First-principles data

Formula  Symmetry  Functional  Remark  Result
monoclinic Al4AsN2P  Cm  MS-B86bl  doubtful: it includes the strain energy of another functional's geometry  formation energy from the elements -0.56 eV per atom
LaNiGa3  I4mm  SCAN  -  N(E) within ~0.2 eV of E_F 0.467 states/eV per atom